Computed values

Within r2SCANh, O$_{32}$PdSn$_{7}$Sr$_{16}$ in P2/m, No. 10 is found to have a calculated E$_{g}$ of 3.17 eV.
Ca8As2S5 in P21/c was studied in hybrid DFT (HSE06), where its calculated E$_{g}$ equals 1.90 eV.
Within hybrid DFT (HSE06), S$_{6}$ScY$_{3}$ in Ia$\bar{3}$, No. 206 is found to have a calculated E$_{g}$ of 3.04 eV.
Ge$_{5}$La$_{3}$ in P$\bar{6}$2c, No. 190 was studied in DFT (r2SCAN), where its calculated E$_{g}$ equals 0.00 eV.
Within DFT (r2SCAN), As$_{2}$CdZn$_{2}$ in P4$_{2}$/nmc, No. 137 is found to have a calculated E$_{g}$ of 0.43 eV.
AlCuMo$_{2}$O$_{8}$ in P$\bar{1}$, No. 2 was studied in hybrid DFT (HSE06), where its calculated E$_{g}$ equals 3.59 eV.
CaSe$_{2}$Tl$_{2}$ in Ibam, No. 72 was studied in hybrid DFT (HSE06), where its calculated E$_{g}$ equals 1.71 eV.
SrZrSb in P4/nmm was studied in DFT (r2SCAN), where its calculated E$_{g}$ equals 0.00 eV.
GaInLi$_{2}$Se$_{6}$Si$_{2}$Te$_{2}$ in P1, No. 1 was studied in hybrid DFT (HSE06), where its calculated E$_{g}$ equals 2.79 eV.
SrLaInS4 in Pmc21 was studied in hybrid DFT (HSE06), where its calculated E$_{g}$ equals 2.63 eV.
RuSeTe in P2$_{1}$3, No. 198 was studied in DD-r2SCANH with spin-orbit coupling, where its calculated E$_{g}$ equals 0.86 eV.
Zn3SeO6 in R-3 was studied in hybrid DFT (HSE06), where its calculated E$_{g}$ equals 3.02 eV.
Ba$_{5}$Cr$_{2}$O$_{7}$ in Immm, No. 71 was studied in DFT (r2SCAN), where its calculated E$_{g}$ equals 0.70 eV.
CaPbMgWO6 in P21 was studied in hybrid DFT (HSE06), where its calculated E$_{g}$ equals 3.77 eV.
CdInBr3 in Cmcm was studied in hybrid DFT (HSE06), where its calculated E$_{g}$ equals 3.18 eV.
AsCuTe in P2$_{1}$3, No. 198 was studied in DFT (r2SCAN), where its calculated E$_{g}$ equals 0.00 eV.